Within DD-RSH-CAM, interstitial Au in monoclinic ZrO2 in P21/c is found to have a nearest-neighbour distance dNN of Au (neighbour: O), charge +3 of 1.95 angstrom, a nearest-neighbour distance dNN of Au (neighbour: O), charge +1 of 2.05 angstrom and a nearest-neighbour distance dNN of Au (neighbour: O), charge -1 of 2.18 angstrom.
Within r2SCAN, an Au substitutional on Ti in anatase titania in I41/amd (remark: this charge state isn't settled) is found to have a nearest-neighbour distance dNN of Au (neighbour: O), charge +3 of 1.96 angstrom and a gold displacement from the lattice site in the +3 charge state of 0.12 angstrom.
Au on Mg's site in MgO in Fm-3m was studied in DD-RSH-CAM, where its nearest-neighbour distance dNN of Au (neighbour: O), charge -3 equals 2.42 angstrom and its gold displacement from the lattice site in the -3 charge state equals 0.17 angstrom.
Within DD-RSH-CAM, Au on Zr's site in PbZrO3 in Pbam (remark: this charge state isn't settled) is found to have a nearest-neighbour distance dNN of Au (neighbour: O), charge +1 of 1.96 angstrom, a gold displacement from the lattice site in the +1 charge state of 0.16 angstrom, a nearest-neighbour distance dNN of Au (neighbour: O), charge -1 of 1.99 angstrom, a gold displacement from the lattice site in the -1 charge state of 0.15 angstrom, a nearest-neighbour distance dNN of Au (neighbour: O), charge -3 of 2.00 angstrom and a gold displacement from the lattice site in the -3 charge state of 1.13 angstrom.
Within DD-RSH-CAM, interstitial Au in B-Ta2O5 in C2/c (remark: this charge state isn't settled) is found to have a nearest-neighbour distance dNN of Au (neighbour: O), charge +5 of 1.92 angstrom, a nearest-neighbour distance dNN of Au (neighbour: O), charge +3 of 1.96 angstrom and a nearest-neighbour distance dNN of Au (neighbour: O), charge +1 of 2.01 angstrom.
Within DD-RSH-CAM, an Au substitutional on Y in cubic yttria in Ia-3 (at the 24d position, 6 × O at ⟨d⟩ = 2.28 Å) (remark: this charge state isn't settled) is found to have a nearest-neighbour distance dNN of Au (neighbour: O), charge -2 of 2.03 angstrom and a gold displacement from the lattice site in the -2 charge state of 1.16 angstrom.
The Au interstitial in m-hafnia was studied in HSE06, where its nearest-neighbour distance dNN of Au (neighbour: O), charge +3 equals 1.96 angstrom, its nearest-neighbour distance dNN of Au (neighbour: O), charge +1 equals 2.05 angstrom and its nearest-neighbour distance dNN of Au (neighbour: O), charge -1 equals 2.20 angstrom.
Au on Sn's site in Zn2SnO4 in P4122 was studied in HSE06 (remark: this charge state isn't settled), where its nearest-neighbour distance dNN of Au (neighbour: O), charge +1 equals 1.98 angstrom, its gold displacement from the lattice site in the +1 charge state equals 0.06 angstrom, its nearest-neighbour distance dNN of Au (neighbour: O), charge 0 equals 1.99 angstrom, its gold displacement from the lattice site in the 0 charge state equals 0.04 angstrom, its nearest-neighbour distance dNN of Au (neighbour: O), charge -1 equals 1.99 angstrom and its gold displacement from the lattice site in the -1 charge state equals 0.02 angstrom.
Au on In's site in ZnInGaO4 in R3m was studied in HSE06, where its nearest-neighbour distance dNN of Au (neighbour: O), charge +2 equals 2.01 angstrom, its gold displacement from the lattice site in the +2 charge state equals 0.02 angstrom, its nearest-neighbour distance dNN of Au (neighbour: O), charge +1 equals 2.02 angstrom, its gold displacement from the lattice site in the +1 charge state equals 0.01 angstrom, its nearest-neighbour distance dNN of Au (neighbour: O), charge 0 equals 2.03 angstrom and its gold displacement from the lattice site in the 0 charge state equals 0.02 angstrom.
Within HSE06, the Au interstitial in hexagonal lanthana in P-3m1 is found to have a nearest-neighbour distance dNN of Au (neighbour: O), charge +3 of 2.01 angstrom, a nearest-neighbour distance dNN of Au (neighbour: O), charge +1 of 2.00 angstrom and a nearest-neighbour distance dNN of Au (neighbour: O), charge -1 of 2.73 angstrom.
Au on Zr's site in HfZrO4 in Cmmm was studied in HSE06, where its nearest-neighbour distance dNN of Au (neighbour: O), charge -3 equals 1.99 angstrom and its gold displacement from the lattice site in the -3 charge state equals 1.12 angstrom.
Within HSE06, an Au substitutional on Si in low quartz (silicon dioxide) (remark: this charge state isn't settled) is found to have a nearest-neighbour distance dNN of Au (neighbour: O), charge -2 of 1.97 angstrom, a gold displacement from the lattice site in the -2 charge state of 0.81 angstrom, a nearest-neighbour distance dNN of Au (neighbour: O), charge -3 of 2.01 angstrom, a gold displacement from the lattice site in the -3 charge state of 0.74 angstrom, a nearest-neighbour distance dNN of Au (neighbour: O), charge -5 of 2.14 angstrom and a gold displacement from the lattice site in the -5 charge state of 0.85 angstrom.
Within HSE06, an Au substitutional on Cu in Cu2O (copper(I) oxide) in Pn-3m is found to have a nearest-neighbour distance dNN of Au (neighbour: O), charge 0 of 2.01 angstrom and a gold displacement from the lattice site in the 0 charge state of 0.00 angstrom.
Within r2SCAN, the Au interstitial in bixbyite indium(III) oxide (remark: this charge state isn't settled) is found to have a nearest-neighbour distance dNN of Au (neighbour: O), charge +3 of 2.21 angstrom.